Simulation summary

CuNi₂Ti₅ (I4/mmm); WC (remark: doubtful: it includes the strain energy of another functional's geometry); energy of mixing from Ti5Ni3 and Ti5Cu3 in the Im-3m structure 6.145 meV/atom